Within r2SCAN+rVV10, HfPtSn (F-43m) is found to have a heat of formation of -1.1 eV atom⁻¹.

Pm₈Al₃N₆ (No. 164) was studied in DFT-r2SCAN, where its density ρ equals 6.95 g/cm3, its signed distance to the hull of all other phases (positive above) equals 38 meV atom⁻¹ and its electronic density of states at the Fermi level N(EF) equals 0.22 per eV per atom.

Mg₂₁Ta₁₀N₃₀ (No. 1) was studied in DFT-r2SCAN, where its density ρ equals 7.06 g/cm3, its signed distance to the hull of all other phases (positive above) equals 27 meV atom⁻¹ and its atomization energy per atom equals 5.52 eV atom⁻¹.

The (111̄) face of Ga₃BN₄ (No. 8) was studied in DFT-r2SCAN, where its surface energy per unit area equals 1.4 J m⁻².